Computed values

CsYCoSe3 in Cmcm by r2SCAN+rVV10 → heat of formation -1.47 eV per atom
LiMgFeF6 in Pc by r2SCAN+U → largest local moment 4.04 Bohr magnetons, magnetization 0.00 T, energy change from FM to the most stable non-FM ordering -38 meV per magnetic atom
Ca2Ir5B4 in Fmmm by DFT (PBE) → net magnetic moment μ 0.00 Bohr magnetons per atom
orthorhombic I in Cmce by hybrid DFT (HSE06) → calculated smallest valence-to-conduction band separation at the same k-point 1.97 eV [experiment: band gap = 1.24 eV]
BaPdSb in P63/mmc by DFT (r2SCAN) → K_0 56 GPa
BaMgZnAs2 in Cmme by DFT (r2SCAN) → mass density 5.12 g/cm3, E_hull (compound itself excluded from the hull) 32 meV per atom, cohesive energy E_c 3.16 eV per atom
Sr2FeH6 in Fm-3m by DFT (PBE) → net magnetic moment μ 0.00 Bohr magnetons per atom
ZrH in Pm-3, no spin by DFT (r2SCAN) → heat of formation -0.42 eV per atom